Calculated properties

Q: What does r²SCAN give for Ta₃Ru₄Sn (space group Pmmm, orthorhombic)?
A: The real part of the dielectric function at 633 nm is 18 and the imaginary dielectric function ε_2(633 nm) is 24.

Q: What does r²SCAN give for Sc6GeAs2Se3 (space group C2/m)?
A: The real part of the dielectric function at 633 nm is 6.9 and the imaginary dielectric function ε_2(633 nm) is 10.

Task: estimate the r²SCAN result for Sr₂Pt₇GaP₃ (space group I-4m2, tetragonal).
Answer: real part of the dielectric function at 633 nm -2.5 and imaginary dielectric function ε_2(633 nm) 20

Q: What does r²SCAN give for Ca₃Au₂In₉ (space group Immm, orthorhombic)?
A: The real part of the dielectric function at 633 nm is -8.8 and the imaginary dielectric function ε_2(633 nm) is 27.

Task: estimate the r²SCAN result for Y₂RhPd (space group Pmc2₁, orthorhombic).
Answer: real part of the dielectric function at 633 nm -0.64 and imaginary dielectric function ε_2(633 nm) 17

Q: What does r²SCAN give for FeCoRh₆ (space group P4/mmm, tetragonal)?
A: The real part of the dielectric function at 633 nm is -23 and the imaginary dielectric function ε_2(633 nm) is 36.

Task: estimate the r²SCAN result for Mg₂RhGa₆ (space group P-3m1, trigonal).
Answer: real part of the dielectric function at 633 nm -7.8 and imaginary dielectric function ε_2(633 nm) 26

Task: estimate the r²SCAN result for Y2IrGa6 (space group C2/m).
Answer: real part of the dielectric function at 633 nm 3.5 and imaginary dielectric function ε_2(633 nm) 22

Task: estimate the r²SCAN result for CaCu₈Zn₄ (space group I4/mmm, tetragonal).
Answer: real part of the dielectric function at 633 nm -18 and imaginary dielectric function ε_2(633 nm) 12

Task: estimate the r²SCAN result for CoIrZnGe (space group F-43m, cubic).
Answer: real part of the dielectric function at 633 nm -4.2 and imaginary dielectric function ε_2(633 nm) 24

Task: estimate the r²SCAN result for NiCuGa₆ (space group Cmmm, orthorhombic).
Answer: real part of the dielectric function at 633 nm -6.4 and imaginary dielectric function ε_2(633 nm) 36

Task: estimate the r²SCAN result for L10 PtZn (space group P4/mmm, tetragonal).
Answer: real part of the dielectric function at 633 nm -6.0 and imaginary dielectric function ε_2(633 nm) 13

Q: What does r²SCAN give for Nb₃SnB₂ (space group P6₃/mmc, hexagonal)?
A: The real part of the dielectric function at 633 nm is 6.7 and the imaginary dielectric function ε_2(633 nm) is 20.

Q: What does r²SCAN give for Sr₅Rh₃ (space group P6₃/mcm, hexagonal)?
A: The real part of the dielectric function at 633 nm is -0.54 and the imaginary dielectric function ε_2(633 nm) is 13.

Task: estimate the r²SCAN result for ScTaRuIr (space group F-43m, cubic).
Answer: real part of the dielectric function at 633 nm 7.5 and imaginary dielectric function ε_2(633 nm) 18

Task: estimate the r²SCAN result for BaIrCuGa (space group R3m, rhombohedral).
Answer: real part of the dielectric function at 633 nm -3.2 and imaginary dielectric function ε_2(633 nm) 13